Calculated properties

## Sr2PtInGaAs3 [P3m1, no. 156]
r2SCAN meta-GGA results
modulus of rigidity: 33 GPa
Young's modulus (Y): 84 GPa

## Li2PdCuH6 [Fm-3m, no. 225]
DFT (PBEsol) results
modulus of rigidity: 43 GPa
Young's modulus (Y): 109 GPa